First-principles data

Crystal & Method & Shortest Cu-Cu contact [Å] \\
\hline
Σ11 (110) twist grain boundary in fcc Cu & r²SCAN & 2.32 \\